First-principles data

Task: estimate the HSE06 result for a neutral Pt-on-As antisite in CaPtAs (P-6m2) (24-atom cell).
Answer: density of states within about 0.4 eV of the Fermi level 0.325 states/eV per atom

Q: What does r2SCAN give for the (10-10) face of ZrNi<sub>3</sub>Zn<sub>2</sub> (P-3m1) (3.6 Å thick film)?
A: The mean distance to the nearest neighbour is 2.360 Å, the distance between the film's outermost nuclei is 2.596 Å and the shortest distance between two atoms is 2.293 Å.

Task: estimate the LDA result for the (111) face of vacancy-ordered double perovskite cesium hexabromostannate (Fm-3m) (12.5 Å thick film).
Answer: electron affinity 5.04 eV

Task: estimate the BEEF-vdW result for TaNb<sub>6</sub>Pd (I4/mmm).
Answer: density of states within about 0.4 eV of the Fermi level 0.944 states/eV per atom

Q: What does r2SCAN give for a neutral Cu-on-Y antisite defect (CuY) (14-fold site) in Y<sub>6</sub>CuBi<sub>2</sub> (P31m) (27 atoms/cell) (remark: doubtful: two programs disagree under PBEsol)?
A: The density of states within about 0.4 eV of the Fermi level is 0.691 states/eV per atom and the net spin moment of the cell is 13.73 μB.

Q: What does r2SCAN give for a neutral Sc-on-In antisite (10-fold site) in Sc3Co2In4 (P-6) (27-atom cell, from the pure elements)?
A: The formation energy is 0.04 eV.

Q: What does PET-OMat-S (machine-learned potential) give for ZrTiVN<sub>4</sub> (Cmc2<sub>1</sub>) (remark: doubtful: the cell and its end members may not have kept one structure)?
A: The energy of mixing from ZrTi2N4 and ZrV2N4 in the Cmcm structure is -10.81 meV/atom.

Task: estimate the r2SCAN result for Ge at the Sb position (GeSb) (site 2 of 2) in Ga<sub>2</sub>Al<sub>2</sub>As<sub>3</sub>Sb (Cm) (1-in-6 replacement).
Answer: lattice constant a 7.043 Å, lattice constant b 4.068 Å, lattice constant c 26.93 Å, mean distance from the doped site to its 4 nearest neighbours 2.420 Å and change in volume per atom -1.130 %

Task: estimate the PBEsol result for the (110) surface of TaRh5Ga4 (P4/mmm) (8.3 Å film).
Answer: work function 4.81 eV

Task: estimate the LDA result for Cd2SSe (P3m1) (remark: doubtful: it includes the strain energy of another functional's geometry).
Answer: formation energy -0.58 eV/atom

Q: What does LDA give for half-Heusler TiRhSb (F-43m)?
A: The mean electron effective mass is 0.62 m_e.

Q: What does SevenNet-0 (machine-learned potential) give for a neutral Mg vacancy (VMg) in MgPt<sub>3</sub> (I4/mmm) (supercell of 32 atoms, under magnesium-rich conditions)?
A: The formation energy is 3.22 eV.